Computed values

TiIr2Cu [P4/mmm] was studied in vdW-DF-cx (remark: doubtful: the average over energy may be far from the value at the Fermi level itself, and can even change the other way), where its DOS within ~0.4 eV of E$_F$ equals 0.724 states/eV per atom.
cobalt nickel aluminum silicide (CoNiAlSi$_2$) [P2/m] (1/1 SL) was studied in HSE06, where its DOS within ~0.4 eV of E$_F$ equals 0.177 states/eV per atom.
Within r2SCAN, MnCuCo4Sn2 [P4/mmm] (1 + 1 superlattice) (remark: doubtful: it relaxed to a cell whose proportions differ from the given one's by over 8%) is found to have a DOS within ~0.4 eV of E$_F$ of 0.670 states/eV per atom, a spin polarization ratio near the Fermi energy of -38.27 %, a Voigt–Reuss–Hill shear modulus of 75.24 GPa, a Young's modulus E in the Hill approximation of 192.9 GPa, a single-crystal elastic constant C11 of 261.0 GPa and a single-crystal elastic constant C12 of 54.47 GPa.
Rh3Pt [I4/mmm] was studied in PBEsol, where its DOS within ~0.4 eV of E$_F$ equals 1.481 states/eV per atom.
Within LDA, SrInBi$_2$ intermetallic [P4/mmm] is found to have a DOS within ~0.4 eV of E$_F$ of 0.435 states/eV per atom.
Within r2SCAN+SOC, monoclinic Mo2RuPtSi2 [P21/c, #14] (2/2 superlattice) is found to have a DOS within ~0.4 eV of E$_F$ of 0.706 states/eV per atom.
AlGa intermetallic [Amm2] (1/1 SL) was studied in HSE06, where its DOS within ~0.4 eV of E$_F$ equals 0.323 states/eV per atom.
Within r2SCAN, Pt3PdCoNiSi3Ge3 [P1] (2 + 2 superlattice) is found to have a DOS within ~0.4 eV of E$_F$ of 0.178 states/eV per atom.